{"compound": "cubic PdCu3 (100)/cubic RuS2 (100)", "method": "r2SCAN+rVV10", "remark": "this method failed a lab check: work of separation", "work of separation per unit area [J/m2]": 2.10}
{"compound": "monoclinic Al2O3 (100)/hexagonal BeO (10-10)", "method": "r2SCAN+rVV10", "work of separation per unit area [J/m2]": 0.55, "closest atomic contact across the interface [Å]": 2.07, "interfacial dipole [eV]": 0.65}
{"compound": "TiSi2 (010) (Cmcm)/rhombohedral Ba3W2O9 (01-12)", "method": "r2SCAN+rVV10", "remark": "this method failed a lab check: work of separation", "work of separation per unit area [J/m2]": 1.02}
{"compound": "D8m V5Si3 (100)/ε-Cu15Si4 (100)", "method": "r2SCAN+rVV10", "work of separation per unit area [J/m2]": 3.96, "closest atomic contact across the interface [Å]": 2.23, "contact potential [eV]": -0.97}
{"compound": "Pnma Nb2C(100) on P-62m TaN(10-10)", "method": "r2SCAN+rVV10", "work of separation per unit area [J/m2]": 3.83, "closest atomic contact across the interface [Å]": 2.14, "contact potential [eV]": -1.02}
{"compound": "zircon-type YVO4 (100)/hexagonal CdSe (10-10)", "method": "r2SCAN+rVV10", "work of separation per unit area [J/m2]": 0.32, "closest atomic contact across the interface [Å]": 2.40, "interfacial dipole [eV]": -0.63}
{"compound": "orthorhombic Ta3N5 (001)/orthorhombic Ca2Ge (011)", "method": "r2SCAN+rVV10", "work of separation per unit area [J/m2]": 1.99, "closest atomic contact across the interface [Å]": 2.27, "interfacial dipole [eV]": 0.79}
{"compound": "tetragonal PbTiO3 (100)/cubic Rb2Te (110)", "method": "r2SCAN+rVV10", "work of separation per unit area [J/m2]": 0.72, "closest atomic contact across the interface [Å]": 2.69, "interfacial dipole [eV]": 1.90}